DFT results

formula & case & theory & remark & enthalpy of reaction at 298 K [kJ/mol] \\
\hline
gas-phase reaction Co(acac)(cod) + NH3 → Co(NH2)(cod) + Hacac & acac: acetylacetonato, cod: 1,5-cyclooctadiene & ωB97M(2)//PBE0-D3(BJ) & not checked against measurements; a ground state's spin is unsure & 151.1 \\